{"formula": "gas-phase reaction MoO2Cl → MoO2 + Cl", "xc": "a collision-limit estimate on r²SCAN-D4//PBE0-D3(BJ) with Lindemann falloff", "remark": "not checked against measurements", "common logarithm of an upper bound to k in s⁻¹ at 300 °C, N2 bath gas at 100 Pa": -27.7}
{"formula": "gas-phase reaction AlClF2 → AlClF + F", "xc": "a collision-limit estimate on ωB97M(2)//PBE0-D3(BJ) with Lindemann falloff", "remark": "not checked against measurements", "common logarithm of an upper bound to k in s⁻¹ at 300 °C, N2 bath gas at 100 Pa": -43.4}
{"formula": "gas-phase reaction Ru(dmpd)2 → Ru(CH3C(CH2)CHC(CH2)CH2) + Hdmpd", "case": "Hdmpd: 2,4-dimethyl-1,3-pentadiene, dmpd: 2,4-dimethylpentadienyl", "xc": "transition-state theory on ωB97M-V//PBE0-D3(BJ) with Lindemann falloff", "remark": "this method missed its lab check on main-group rates; the saddle lies below the separated products", "common logarithm of an upper bound to k in s⁻¹ at 300 °C, N2 bath gas at 100 Pa": -14.0}
{"formula": "gas-phase reaction cyclo[C(O)CH2CHCHCHCHCHCH] → cyclo[C(O)CH2CHCHCHCHCCH] + H", "xc": "a collision-limit estimate on CCSD(T)//PBE0-D3(BJ) with Lindemann falloff", "remark": "not checked against measurements; a species has a lower, rearranged form", "common logarithm of an upper bound to k in s⁻¹ at 300 °C, N2 bath gas at 100 Pa": -20.4}
{"formula": "gas-phase reaction CH3CHO → CH3CO + H", "xc": "a collision-limit estimate on r²SCAN-D4//PBE0-D3(BJ) with Lindemann falloff", "remark": "not checked against measurements", "common logarithm of an upper bound to k in s⁻¹ at 300 °C, N2 bath gas at 100 Pa": -16.4}
{"formula": "the gas-phase reaction HCOOH → COOH + H", "xc": "a collision-limit estimate on CCSD(T)//PBE0-D3(BJ) with Lindemann falloff", "remark": "not checked against measurements", "common logarithm of an upper bound to k in s⁻¹ at 300 °C, N2 bath gas at 100 Pa": -23.6}
{"formula": "the gas-phase reaction CH2NCCH → CHCNCH + H", "xc": "a collision-limit estimate on PBE0-D3(BJ) with Lindemann falloff", "remark": "not checked against measurements", "common logarithm of an upper bound to k in s⁻¹ at 300 °C, N2 bath gas at 100 Pa": -19.8}
{"formula": "gas-phase reaction Pt(CH3)2(cod) → Pt(cyclo[CH2CH2CHCHCH2CHCHCH])(CH3) + CH4", "case": "cod: 1,5-cyclooctadiene", "xc": "transition-state theory on r²SCAN-D4//PBE0-D3(BJ) with Lindemann falloff", "remark": "the same calculation in ωB97M-V missed its lab check on main-group rates; a bond opens before this saddle, over an unknown barrier", "common logarithm of an upper bound to k in s⁻¹ at 300 °C, N2 bath gas at 100 Pa": -6.5}
{"formula": "gas-phase reaction RuCl2(CO)3 → RuCl(CO)3 + Cl", "xc": "a collision-limit estimate on PBE0-D3(BJ) with Lindemann falloff", "remark": "not checked against measurements", "common logarithm of an upper bound to k in s⁻¹ at 300 °C, N2 bath gas at 100 Pa": -9.5}
{"formula": "gas-phase reaction Si3H8 → SiH3SiH2 + SiH3", "xc": "a collision-limit estimate on PBE0-D3(BJ) with Lindemann falloff", "remark": "not checked against measurements", "common logarithm of an upper bound to k in s⁻¹ at 300 °C, N2 bath gas at 100 Pa": -9.1}
{"formula": "gas-phase reaction Pt(MeCp)(CH3)3 → Pt(CH3)3 + MeCp", "xc": "a collision-limit estimate on ωB97M-V//PBE0-D3(BJ) with Lindemann falloff", "remark": "not checked against measurements", "common logarithm of an upper bound to k in s⁻¹ at 300 °C, N2 bath gas at 100 Pa": -6.3}
{"formula": "gas-phase reaction SiCl3N(C(CH3)(NCH(CH3)2))(CH(CH3)2) → SiCl3N(C(CH3)(NCHCH3))(CH(CH3)2) + CH3", "xc": "a collision-limit estimate on ωB97M(2)//PBE0-D3(BJ) with Lindemann falloff", "remark": "not checked against measurements", "common logarithm of an upper bound to k in s⁻¹ at 300 °C, N2 bath gas at 100 Pa": -10.4}